Calculated properties

## SiFI2* → SiFI* + I* step on the Si-terminated RhSi(011) slab (MnP prototype, axes b < a < c)
optB88-vdW//rev-vdW-DF2 results
remark: the same calculation in rev-vdW-DF2 missed its lab check; no saddle was found on the path
energy of the proposed path's top above the adsorbed reactant: 0.00 eV

## CdSe [No. 186], IDB* configuration of the (10-10) inversion domain boundary, after in-plane rigid-body translation from the ideal structure, repeat period 30 Å
DFT-r2SCAN results
remark: not checked against measurements; a shift away from the gap comes only from the repetition
theoretical band gap narrowing: -0.015 eV
valence band edge relative to the perfect crystal's: 0.003 eV
conduction band edge relative to the perfect crystal's: 0.018 eV

## the reaction SiH4* → SiH3* + H* on Mo(110)
rev-vdW-DF2 results
remark: this method missed its lab check; it probably has a faster way to split; no saddle was found on the path
energy of the proposed path's top above the adsorbed reactant: 0.00 eV
energy of the proposed path's top relative to the gas-phase reactant: -2.45 eV

## a single W adatom on Cu(100)
RPBE results
remark: the same calculation in r2SCAN+rVV10 missed its lab check on metal adatoms; functionals disagree on its spin
adsorption energy from the free atom (negative if bound): -2.975 eV

## amorphous ternary oxide containing indium and gallium in a mole ratio of 3 to 1, Ga atom (bonded to 4 O at 1.83 to 1.91 Å), quenched sample no. 1, free of defects
LAK on r2SCAN geometries results
remark: such values missed their lab check; a learned potential made the glass
quadrupole coupling C_Q of ⁷¹Ga: 13.8 MHz

## all-amorphous HfO2-on-In2O3 stack, O atom (bonded to 1 H at 0.98 Å and 3 In at 2.11 to 2.34 Å; bonded to the added H; 2.3 Å into the amorphous In2O3 from the interface) at an O vacancy with added NH (charge +4; 1.3 Å into the amorphous In2O3 from the interface) in a stack
r2SCAN ΔSCF on HSE06 geometries results
remark: atoms' shifts narrowly missed their lab check; one small model of the interface; includes a wider rearrangement of the stack; atoms move off their sites; the passivant doesn't stay bonded at the defect
core-level O 1s binding-energy shift (relative to the mean line inside the amorphous In2O3 without the defect): 2.22 eV

## HN(CH3)2* on Al-terminated RuAl(100)
r2SCAN+rVV10//rev-vdW-DF2 results
remark: the same calculation in rev-vdW-DF2 missed its lab check on binding energies
harmonic free energy of adsorption at 10 Pa (200 °C): 0.09 eV
harmonic free energy of adsorption at 10 Pa (300 °C): 0.34 eV
harmonic free energy of adsorption at 10 Pa (400 °C): 0.59 eV

## (Zn, Hf)-codoped w-GaN with Zn on 8.33% and Hf on 8.33% of cation sites, fully relaxed, single Ga40Zn4Hf4N48 SQS, single domain
DFT-HSE06 results
remark: not checked against measurements
piezoelectric constant e33: 1.19 C/m²
piezoelectric constant e31: -0.49 C/m²
piezoelectric constant e15: -0.27 C/m²
piezoelectric constant e31,f of a clamped film: -0.87 C/m²

## a-InGaZnO (In:Ga:Zn = 5:1:6), Zn atom (bonded to 4 O; 3.43 Å from the defect) at interstitial H (charge +1; as a hydroxyl; nearest metals Zn at 2.6 Å, In at 2.7 Å, In at 2.7 Å, In at 2.9 Å and Zn at 2.9 Å)
HSE06 on r2SCAN geometries results
remark: such values missed their lab check; a learned potential made the glass
quadrupole coupling C_Q of ⁶⁷Zn: 7.2 MHz

## InGaZnO4 [No. 10], pair made of gallium on the zinc site and zinc on the gallium site (GaZn–ZnGa), Ga and Zn ordered in rows, charge +1, spin 1/2, about C1 symmetry, nucleus: O with 1 Ga at 1.95 Å and 2 Zn at 2.04 to 2.07 Å, with the most spin
DD-PBE0 on HSE06 geometries results
isotropic ¹⁷O hyperfine coupling a: -50.4 MHz
axial ¹⁷O hyperfine coupling b (A∥ = a + 2b): -116 MHz
quadrupole coupling eQVzz/h of ¹⁷O: -11.8 MHz
net spin on the atom (in its Voronoi cell): 0.752 electrons

## gas-phase reaction SnH → Sn + H
a collision-limit estimate on CCSD(T)//PBE0-D3(BJ) results
remark: not checked against measurements; spin-orbit coupling is treated only roughly
log10 of an upper bound on the high-pressure rate constant in s⁻¹ (200 °C): -11.5
log10 of an upper bound on the high-pressure rate constant in s⁻¹ (300 °C): -7.0
log10 of an upper bound on the high-pressure rate constant in s⁻¹ (400 °C): -3.8

## H-transfer step from adsorbed AlHBr to the W(110) surface, AlHBr* → AlBr* + H*
rev-vdW-DF2 results
remark: this method puts whole depositions too far uphill
reaction energy (each species adsorbed separately): -0.17 eV